Formula & Symmetry & System & Method & Result \\
\hline
Ga$_{2}$AlBN$_{4}$ & Pm & - & HSE06 & calculated smallest valence-to-conduction band gap at the same k-point 4.184 eV \\
CaSiBr6 & R-3 & - & M08-SO & calculated smallest valence-to-conduction band gap at the same k-point 5.585 eV \\
triiodoborane (BI$_{3}$) & P6$_{3}$/m & under an applied pressure of 8 GPa & HSE06+D3 & calculated smallest valence-to-conduction band gap at the same k-point 2.594 eV; directionally averaged hole effective mass (harmonic mean) 0.507 m_0 \\
BeSiAs$_{2}$ & Amm2 & - & HSE06 & calculated smallest valence-to-conduction band gap at the same k-point 0.714 eV; directionally averaged hole effective mass (harmonic mean) 0.306 m_0 \\